Simulation summary

bare (-111) surface of monoclinic HfO2, O atom (in ClOS; bonded to S, and to Hf of the surface) of reacted SOCl2 (split into ClOS (on Hf and O) and Cl (on Hf)), surface coverage 0.76 nm⁻²; r2SCAN ΔSCF on r2SCAN+rVV10 geometries (remark: its lab check passed, but had no case like this; other products may be lower); E_B(O 1s) (adsorbate-free surface E_vac = 0, calibrated to one experimental line): 537.83 eV; O 1s binding energy shift relative to the substrate peak: 2.35 eV; initial-state term of ΔE_B(O 1s) relative to the substrate line: 1.91 eV; final-state (screening) contribution to the O 1s binding energy shift from the substrate line: 0.44 eV
hydroxylated rutile SnO2(110) with terminal OH groups at 4.7 per nm² and bridging OH groups at 4.7 per nm², O atom (in HOZn; bonded to H and Zn; accepting an H bond from O) of the adsorbed product of the step O-ZnEt* + H2O → O-Zn(OH)* + C2H6 (earlier: ZnEt2 binds at O-H and loses Et as C2H6), surface coverage 0.78 nm⁻²; HSE06 ΔSCF on r2SCAN+rVV10 geometries (remark: its lab check passed, but had no case like this; the product may have lower forms); E_B(O 1s) (adsorbate-free surface E_vac = 0, calibrated to one experimental line): 536.23 eV; O 1s binding energy shift relative to the substrate peak: 0.19 eV
bare MgO(100), surface O atom (bonded to Mg, and to C of the adsorbate; 2.2 Å above the adsorbate-free surface's top heavy atom) beside reacted hexafluorobutadiene (split into C4F5 (on Mg and O) and F (on Mg)), coverage 0.71 per nm²; r2SCAN ΔSCF on r2SCAN+rVV10 geometries (remark: its lab check passed, but had no case like this; other products may be lower); E_B(O 1s) (adsorbate-free surface E_vac = 0, calibrated to one experimental line): 536.21 eV; O 1s binding energy shift relative to the substrate peak: 2.34 eV; initial-state term of ΔE_B(O 1s) relative to the substrate line: 1.75 eV; final-state (screening) contribution to the O 1s binding energy shift from the substrate line: 0.59 eV
hydroxylated wurtzite ZnO(0001), with 5.6 bridging OH per nm², surface O atom (bonded to 3 Zn, and to Ga of the adsorbate; 0.1 Å above the adsorbate-free surface's top heavy atom) beside the adsorbed product of the step O-H* + O-GaMe2* → (O)2GaMe* + CH4 (earlier: GaMe3 binds at O-H and loses Me as CH4), coverage 0.92 per nm²; PBEsol ΔSCF on r2SCAN+rVV10 geometries (remark: its lab check passed, but had no case like this; the slab has an unscreened polarization field; the slab's own field lowers the top's lines by roughly 0.2 eV against the substrate's; the product may have lower forms); E_B(O 1s) (adsorbate-free surface E_vac = 0, calibrated to one experimental line): 532.62 eV; O 1s binding energy shift relative to the substrate peak: -0.91 eV
bare InAs(110) surface, O atom (in ClMoO2; bonded to Mo, and to In of the surface; one of 2 alike) of the adsorbed product of the step MoO2Cl2 → MoO2Cl* + Cl*, surface coverage 0.64 nm⁻²; r2SCAN ΔSCF on r2SCAN+rVV10 geometries (remark: its lab check passed, but had no case like this; the product may have lower forms; less sure, as electrons probably drifted into a level that the hole pulls down); E_B(O 1s) (adsorbate-free surface E_vac = 0, calibrated to one experimental line): 535.74 eV
α-Al2O3 with a hydroxylated (0001) facet carrying terminal OH at 5.1 nm⁻² and bridged OH at 5.1 nm⁻², surface O atom (bonded to 2 H and Al; donating an H bond to O; 0.1 Å below the adsorbate-free surface's top heavy atom) beside intact adsorbed aniline, surface coverage 0.73 nm⁻²; r2SCAN ΔSCF on r2SCAN+rVV10 geometries (remark: at best metastable, as a reacted form is lower; a bond of the surface opens); E_B(O 1s) (adsorbate-free surface E_vac = 0, calibrated to one experimental line): 539.40 eV; O 1s binding energy shift relative to the substrate peak: 2.88 eV; initial-state term of ΔE_B(O 1s) relative to the substrate line: 1.82 eV; final-state (screening) contribution to the O 1s binding energy shift from the substrate line: 1.06 eV
hydroxylated β-Ga2O3(010), with 5.8 terminal OH and 5.8 bridging OH per nm², O atom (bonded to C, and to Ga of the surface; accepting an H bond from O) of intact adsorbed HCOOH, coverage 0.73 per nm²; PBEsol ΔSCF on r2SCAN+rVV10 geometries (remark: its lab check passed, but had no case like this; partly dissociated, with a bond stretched by over 18%; at best metastable, as a reacted form is lower); E_B(O 1s) (adsorbate-free surface E_vac = 0, calibrated to one experimental line): 537.81 eV; O 1s binding energy shift relative to the substrate peak: 2.04 eV
(101) face of alpha-cristobalite SiO2 carrying 4.9 hydroxyls per square nanometre as single silanols, O atom (in C4H12NO3Si; bonded to O and Si) of the adsorbed product of the step O-SiMe2(NMe2)* + O3 → O-SiMe(NMe2)(OOOMe)* (earlier: SiMe2(NMe2)2 binds at O-H and loses NMe2 as HNMe2), surface coverage 0.61 nm⁻²; HSE06 ΔSCF on r2SCAN+rVV10 geometries (remark: its lab check passed, but had no case like this; the product may have lower forms; less sure, as electrons probably drifted into a level that the hole pulls down); E_B(O 1s) (adsorbate-free surface E_vac = 0, calibrated to one experimental line): 538.00 eV; O 1s binding energy shift relative to the substrate peak: 0.05 eV
GaN(0001) with its top Ga layer fully capped by OH and H2O in a 3:1 ratio, surface O atom (bonded to H and Ga; accepting an H bond from O, donating an H bond to Cl; 0.1 Å below the adsorbate-free surface's top heavy atom) beside the adsorbed product of the step O-H* + Si2Cl6 → O-Si(SiCl3)Cl2* + HCl (SiCl3 = trichlorosilyl), surface coverage 0.95 nm⁻²; PBEsol ΔSCF on r2SCAN+rVV10 geometries (remark: its lab check passed, but had no case like this; the slab has an unscreened polarization field; the surface is metastable, as it has a lower form; the slab's own field lowers the top's lines by roughly 0.2 eV against the substrate's; the product may have lower forms); E_B(O 1s) (adsorbate-free surface E_vac = 0, calibrated to one experimental line): 536.21 eV
bare Cu2O(111), surface O atom (bonded to 3 Cu, and to Si of the adsorbate; level with the adsorbate-free surface's top heavy atom) beside reacted SiHCl3 (split into Cl2HSi (on Cu and O) and Cl (on Cu)), coverage 0.81 per nm²; PBEsol ΔSCF on r2SCAN+rVV10 geometries (remark: its lab check passed, but had no case like this; another termination may be more stable; the surface is metastable, as it has a lower form; includes a rearrangement of the slab; other products may be lower); E_B(O 1s) (adsorbate-free surface E_vac = 0, calibrated to one experimental line): 537.47 eV; O 1s binding energy shift relative to the substrate peak: 1.47 eV
H-terminated Si(111) (one H per top-layer Si atom), O atom (in C2H2F3O2; bonded to H and C) of reacted CF3COOH (turned into C2H2F3O2 (with H from the slab, on Si)), surface coverage 0.87 nm⁻²; HSE06 ΔSCF on r2SCAN+rVV10 geometries (remark: other products may be lower); E_B(O 1s) (adsorbate-free surface E_vac = 0, calibrated to one experimental line): 538.23 eV
metal-insulator-metal stack of monoclinic (010) HfO2 with (001) TiN electrodes, O atom (bonded to 1 Mg at 1.92 Å, 1 Hf at 1.95 Å and 1 Ti at 1.96 Å; bonded to the added Mg; 2.0 Å into the monoclinic HfO2(010) from the electrode's outer plane) at Mg on Hf's site (3.2 Å into the monoclinic HfO2(010) from the electrode's outer plane) in a stack; PBEsol ΔSCF on r2SCAN geometries (remark: atoms' shifts narrowly missed their lab check; one small model of the interface; the stack has a lower, rebuilt form; the oxide's binding energies are probably too high); Fermi-level-referenced O 1s binding energy (calibrated with one measured line): 530.28 eV
hydroxylated monoclinic ZrO2(-111) surface (4.5 bridging OH/nm²), surface O atom (bonded to H and Zr, and to Al of the adsorbate; 0.8 Å above the adsorbate-free surface's top heavy atom) beside intact adsorbed AlCl3, surface coverage 0.75 nm⁻²; r2SCAN ΔSCF on r2SCAN+rVV10 geometries (remark: its lab check passed, but had no case like this; a bond of the surface opens); E_B(O 1s) (adsorbate-free surface E_vac = 0, calibrated to one experimental line): 536.81 eV; O 1s binding energy shift relative to the substrate peak: 2.15 eV; initial-state term of ΔE_B(O 1s) relative to the substrate line: 0.67 eV; final-state (screening) contribution to the O 1s binding energy shift from the substrate line: 1.48 eV
O-covered Mo(110) (0.50 ML, threefold sites, 2×1), surface O atom (bonded to 3 Mo, and to W of the adsorbate; level with the adsorbate-free surface's top heavy atom; one of 2 alike) beside reacted WCl5 (split into Cl4W (on Mo and O) and Cl (on Mo)), surface coverage 0.89 nm⁻²; PBEsol ΔSCF on r2SCAN+rVV10 geometries (remark: its lab check passed, but had no case like this; other products may be lower); O 1s core-level binding energy relative to E_F (calibrated against one experimental peak): 531.19 eV
Ru(0001), with a quarter layer of O in hcp hollows (2×2), O atom (bonded to S, and to Ru of the surface) of intact adsorbed SO2, coverage 0.99 per nm²; RPBE ΔSCF on r2SCAN+rVV10 geometries; O 1s core-level binding energy relative to E_F (calibrated against one experimental peak): 530.35 eV
bare (110)-oriented tungsten surface, O atom (bonded to H and O, and to W of the surface) of intact adsorbed H2O2, surface coverage 0.88 nm⁻²; r2SCAN ΔSCF on r2SCAN+rVV10 geometries (remark: its lab check passed, but had no case like this; at best metastable, as a reacted form is lower); O 1s core-level binding energy relative to E_F (calibrated against one experimental peak): 533.11 eV
bare β-Si3N4(0001), O atom (in C5HF6O2; bonded to C, and to Si of the surface; one of 2 alike) of reacted hexafluoroacetylacetone (enol) (split into C5HF6O2 (on N and Si) and H (on N)), coverage 0.67 per nm²; r2SCAN ΔSCF on r2SCAN+rVV10 geometries (remark: its lab check passed, but had no case like this; the surface is metastable, as it has a lower form; other products may be lower); E_B(O 1s) (adsorbate-free surface E_vac = 0, calibrated to one experimental line): 537.64 eV
AlN(10-10) with one NH2 on each surface Al atom and one H on each surface N atom, O atom (in C5H7O2, which has no bond to the surface; bonded to C; accepting 3 H bonds from N; one of 2 alike) of reacted acetylacetone (enol) (split into C5H7O2 (with no bond to the surface) and H (on N)), surface coverage 1.08 nm⁻²; PBEsol ΔSCF on r2SCAN+rVV10 geometries (remark: its lab check passed, but had no case like this; other products may be lower); E_B(O 1s) (adsorbate-free surface E_vac = 0, calibrated to one experimental line): 534.98 eV
hydroxylated anatase TiO2(001), with 4.7 terminal OH per nm², O atom (in C6H18N3O3Ti; bonded to 2 O) of the adsorbed product of the step O-Ti(NMe2)3* + O3 → O-Ti(NMe2)2(NMeCH2-OOOH)* (earlier: Ti(NMe2)4 binds at O-H and loses NMe2 as HNMe2), coverage 0.78 per nm²; PBEsol ΔSCF on r2SCAN+rVV10 geometries (remark: its lab check passed, but had no case like this; the real surface's full reconstruction is left out; the product may have lower forms; less sure, as electrons probably drifted into a level that the hole pulls down); E_B(O 1s) (adsorbate-free surface E_vac = 0, calibrated to one experimental line): 540.18 eV; O 1s binding energy shift relative to the substrate peak: 4.49 eV
amorphous Ta2O5 with 4.7 OH per nm², surface O atom (bonded to 2 Ta, and to Al of the adsorbate; 2.5 Å below the adsorbate-free surface's top heavy atom) beside the adsorbed product of the step O-H* + O-AlMe2* → (O)2AlMe* + CH4 (earlier: AlMe3 monomer binds at O-H and loses Me as CH4), coverage 0.79 per nm²; r2SCAN ΔSCF on r2SCAN+rVV10 geometries (remark: its lab check passed, but had no case like this; one small patch, and a learned potential made the glass; the surface is metastable, as it has a lower form; the product may have lower forms); E_B(O 1s) (adsorbate-free surface E_vac = 0, calibrated to one experimental line): 536.03 eV; O 1s binding energy shift relative to the substrate peak: 0.80 eV; initial-state term of ΔE_B(O 1s) relative to the substrate line: 0.50 eV; final-state (screening) contribution to the O 1s binding energy shift from the substrate line: 0.30 eV
amorphous InGaZnO4 surface with OH at an areal density of 6.9 nm⁻², surface O atom (bonded to Ga and In, and to Ta of the adsorbate; 0.4 Å below the adsorbate-free surface's top heavy atom) beside the adsorbed product of the step O-Ta(NtBu)(NEt2)2* + H2O → O-Ta(NtBu)(NEt2)(OH)* + HNEt2 (earlier: Ta(NtBu)(NEt2)3 binds at O-H and loses NEt2 as HNEt2), surface coverage 0.86 nm⁻²; PBEsol ΔSCF on r2SCAN+rVV10 geometries (remark: its lab check passed, but had no case like this; one small patch, and a learned potential made the glass; the surface is metastable, as it has a lower form; the product may have lower forms); E_B(O 1s) (adsorbate-free surface E_vac = 0, calibrated to one experimental line): 535.21 eV; O 1s binding energy shift relative to the substrate peak: 0.56 eV
bare TiN(100) surface, O atom (bonded to C, and to Ti of the surface) of intact adsorbed HCHO, surface coverage 0.86 nm⁻²; RPBE ΔSCF on r2SCAN+rVV10 geometries (remark: its lab check passed, but had no case like this); O 1s core-level binding energy relative to E_F (calibrated against one experimental peak): 530.51 eV
hydroxylated (0001) surface of hexagonal La2O3 with 10.0 OH groups per nm², surface O atom (bonded to H and 2 La, and to Hf of the adsorbate; 0.1 Å below the adsorbate-free surface's top heavy atom) beside the adsorbed product of the step O-Hf(C5H5)(NMe2)2* + H2O → O-Hf(C5H5)(NMe2)(OH)* + HNMe2 (earlier: HfCp(NMe2)3 binds at O-H and loses NMe2 as HNMe2), surface coverage 0.83 nm⁻²; PBEsol ΔSCF on r2SCAN+rVV10 geometries (remark: its lab check passed, but had no case like this; one of several forms of this termination; the surface is metastable, as it has a lower form; the product may have lower forms; a little less sure, as it converged slowly); E_B(O 1s) (adsorbate-free surface E_vac = 0, calibrated to one experimental line): 534.83 eV
hydroxylated bixbyite In2O3(111), with 3.4 bridging OH per nm², surface O atom (bonded to H and In, and to Ga of the adsorbate; 0.8 Å above the adsorbate-free surface's top heavy atom) beside the adsorbed product of the step O-H* + GaEt3 → O-GaEt2* + C2H6, coverage 0.56 per nm²; HSE06 ΔSCF on r2SCAN+rVV10 geometries (remark: its lab check passed, but had no case like this; the product may have lower forms); E_B(O 1s) (adsorbate-free surface E_vac = 0, calibrated to one experimental line): 535.74 eV; O 1s binding energy shift relative to the substrate peak: 1.92 eV